DFT results

Within HSE06 on r2SCAN geometries, an O atom (bonded to 3 Zn at 1.89 to 1.91 Å) in In-Ga-Zn oxide (amorphous, 2:1:3 metal atomic ratio) (defect-free, quenched sample 7) (remark: such values missed their lab check; a learned potential made the glass) is found to have a C_Q (e²qQ/h) of ¹⁷O of 4.60 MHz.

An O atom (bonded to 4 In at 2.11 to 2.58 Å) in a-InGaO (In:Ga = 3:1) (defect-free, quenched sample 7) was studied in HSE06 on r2SCAN geometries (remark: such values missed their lab check; a learned potential made the glass), where its C_Q (e²qQ/h) of ¹⁷O equals 3.68 MHz.

Within HSE06 on r2SCAN geometries, an O atom (bonded to 3 Ga and 1 Zn at 1.88 to 2.35 Å) in a-GaZnO (Ga:Zn = 5:1) (defect-free, quenched sample 7) (remark: such values missed their lab check; a learned potential made the glass) is found to have a C_Q (e²qQ/h) of ¹⁷O of 4.35 MHz.

Within LAK on r2SCAN geometries, an O atom (of a hydroxyl; neighbours Ga at 1.88 Å (which has 4 O), Ga at 1.91 Å (5 O); H at 0.984 Å; 0.98 Å from the defect) at interstitial H (charge +1; as a hydroxyl; nearest metals Ga at 2.6 Å, Ga at 2.6 Å, Ga at 2.7 Å, Ga at 3.1 Å and In at 3.3 Å) in a-InGaO (In:Ga = 1:2) (remark: such values missed their lab check; a learned potential made the glass; includes a lasting rearrangement of the glass; the sign means little, as η is near 1) is found to have a C_Q (e²qQ/h) of ¹⁷O of 6.23 MHz and an asymmetry parameter η of the electric field gradient tensor of 0.91.

An O atom (bonded to 2 Ga and 1 Zn; to 3 Ga without the defect; 3.37 Å from the defect) at an O vacancy (charge +2; the missing O was bonded to 1 Ga and 2 Zn; nearest metals Zn at 2.5 Å, Zn at 2.5 Å, Ga at 2.8 Å, Ga at 3.1 Å and Ga at 3.4 Å) in a-GaZnO (Ga:Zn = 1:1) was studied in LAK on r2SCAN geometries (remark: such values missed their lab check; a learned potential made the glass; includes a lasting rearrangement of the glass), where its C_Q (e²qQ/h) of ¹⁷O equals 4.48 MHz.

Within HSE06 on r2SCAN geometries, an O atom (bonded to 1 In, 1 Ga and 2 Zn at 1.91 to 2.19 Å) in In-Ga-Zn oxide (amorphous, 2:3:1 metal atomic ratio) (defect-free, quenched sample 6) (remark: such values missed their lab check; a learned potential made the glass) is found to have a C_Q (e²qQ/h) of ¹⁷O of 2.40 MHz.

Within HSE06 on r2SCAN geometries, an O atom (bonded to 2 Ga and 1 Zn; 2.40 Å from the defect) at an O vacancy holding one H (charge +1; as H on metal; the missing O was bonded to 1 Ga and 3 Zn; nearest metals Ga at 1.7 Å, Zn at 2.0 Å, Zn at 2.1 Å, Zn at 2.6 Å and Zn at 3.4 Å) in In-Ga-Zn oxide (amorphous, 1:3:6 metal atomic ratio) (remark: such values missed their lab check; a learned potential made the glass) is found to have a C_Q (e²qQ/h) of ¹⁷O of 4.74 MHz.

An O atom (bonded to 4 In; to 3 In without the defect; 2.45 Å from the defect) at an O vacancy holding one H (charge -1; as H on metal; the missing O was bonded to 3 In; nearest metals In at 1.7 Å, In at 1.9 Å, In at 2.2 Å, In at 3.3 Å and In at 3.7 Å) in In<sub>2</sub>O<sub>3</sub> with an amorphous structure was studied in LAK on r2SCAN geometries (remark: such values missed their lab check; a learned potential made the glass; the structure isn't a minimum in HSE06; it may ionize in a larger cell; metals trap two of the electrons, and in HSE06 such forms are almost never as stable as charge +1), where its C_Q (e²qQ/h) of ¹⁷O equals 2.73 MHz.

Within LAK on r2SCAN geometries, an O atom (of a hydroxyl; neighbours Ga at 1.91 Å (which has 4 O), Ga at 1.95 Å (5 O); H at 0.992 Å; 0.99 Å from the defect) at interstitial H (charge +1; as a hydroxyl; nearest metals Ga at 2.3 Å, Ga at 2.5 Å, Ga at 2.6 Å, Ga at 2.7 Å and Ga at 2.9 Å) in amorphous In-Ga oxide (In:Ga = 1:5) (remark: such values missed their lab check; a learned potential made the glass) is found to have a C_Q (e²qQ/h) of ¹⁷O of 6.19 MHz and an asymmetry parameter η of the electric field gradient tensor of 0.80.

Within r²SCAN, an O atom (bonded to 3 In and 1 Zn; 3.43 Å from the defect) at interstitial H (charge -1; as a hydroxyl; nearest metals Ga at 2.3 Å, In at 2.5 Å, Ga at 2.5 Å, In at 2.6 Å and In at 2.9 Å) in amorphous In-Ga-Zn oxide (In:Ga:Zn = 3:2:1) (remark: such values missed their lab check; a learned potential made the glass; metals trap two of the electrons, and in HSE06 such forms are almost never as stable as charge +1; includes a lasting rearrangement of the glass) is found to have a C_Q (e²qQ/h) of ¹⁷O of 2.90 MHz and an asymmetry parameter η of the electric field gradient tensor of 0.20.

Within LAK on r2SCAN geometries, an O atom (bonded to 2 In and 1 Zn; 2.92 Å from the defect) at an O vacancy holding one H (charge -1; as H on metal; the missing O was bonded to 3 In and 1 Zn; nearest metals In at 2.2 Å, In at 2.2 Å, Zn at 2.3 Å, In at 2.3 Å and In at 3.1 Å) in amorphous In-Zn oxide (In:Zn = 1:2) (remark: such values missed their lab check; a learned potential made the glass; it may ionize in a larger cell; metals trap two of the electrons, and in HSE06 such forms are almost never as stable as charge +1) is found to have a C_Q (e²qQ/h) of ¹⁷O of -3.40 MHz.

Within LAK on r2SCAN geometries, an O atom (bonded to 2 In, 1 Ga and 1 Zn; 2.79 Å from the defect) at an O vacancy with one H 2.3 Å away (charge -1; as H on metal; the missing O was bonded to 1 In, 1 Ga and 1 Zn; the metals nearest to the vacant site are Ga at 1.6 Å, In at 1.8 Å, Zn at 2.6 Å, Zn at 2.9 Å and Ga at 3.4 Å) in amorphous In-Ga-Zn oxide (In:Ga:Zn = 2:1:1) (remark: such values missed their lab check; a learned potential made the glass; metals trap two of the electrons, and in HSE06 such forms are almost never as stable as charge +1) is found to have a C_Q (e²qQ/h) of ¹⁷O of 2.36 MHz.

Within r²SCAN, an O atom (of a hydroxyl; neighbours Ga at 1.90 Å (which has 4 O), Zn at 2.03 Å (4 O), Zn at 2.15 Å (5 O); H at 1.022 Å; 1.02 Å from the defect) at interstitial H (charge -1; as a hydroxyl; nearest metals Ga at 2.3 Å, Zn at 2.4 Å, Zn at 2.5 Å, Zn at 2.6 Å and In at 2.6 Å) in a-InGaZnO<sub>4</sub> model prepared by cooling at 3 K/ps (remark: such values missed their lab check; a learned potential made the glass; it may ionize in a larger cell; metals trap two of the electrons, and in HSE06 such forms are almost never as stable as charge +1; the sign means little, as η is near 1) is found to have a C_Q (e²qQ/h) of ¹⁷O of 3.85 MHz and an asymmetry parameter η of the electric field gradient tensor of 0.91.

Within HSE06 on r2SCAN geometries, an O atom (bonded to 1 In and 3 Zn; 2.88 Å from the defect) at interstitial H (charge +1; as a hydroxyl; nearest metals Zn at 2.5 Å, Ga at 2.5 Å, Zn at 2.5 Å, In at 2.7 Å and In at 2.7 Å) in In-Ga-Zn oxide (amorphous, 2:1:2 metal atomic ratio) (remark: such values missed their lab check; a learned potential made the glass; includes a lasting rearrangement of the glass) is found to have a C_Q (e²qQ/h) of ¹⁷O of -2.39 MHz.

Within HSE06 on r2SCAN geometries, an O atom (bonded to 3 In and 1 Zn at 2.08 to 2.34 Å) in In-Ga-Zn oxide (amorphous, 4:1:1 metal atomic ratio) (defect-free, quenched sample 5) (remark: such values missed their lab check; a learned potential made the glass) is found to have a C_Q (e²qQ/h) of ¹⁷O of -2.99 MHz.

Within LAK on r2SCAN geometries, an O atom (bonded to 3 Ga; 2.84 Å from the defect) at an O vacancy (charge +2; the missing O was bonded to 3 Ga; nearest metals Ga at 2.4 Å, Ga at 2.7 Å, Ga at 2.9 Å, Ga at 3.3 Å and Ga at 3.5 Å) in In-Ga-Zn oxide (amorphous, 1:4:1 metal atomic ratio) (remark: such values missed their lab check; a learned potential made the glass) is found to have a C_Q (e²qQ/h) of ¹⁷O of 4.38 MHz.